Ir3Ni (P4/mmm), point defect Pt(Ni), 1 in 8; TM (remark: doubtful: it includes the strain energy of another functional's geometry); ΔE_sub: 0.33 eV
ordered Cd0.5Hg0.5Se0.25S0.75 (Cm); PBEsol; volume per atom: 26.0 Å³ per atom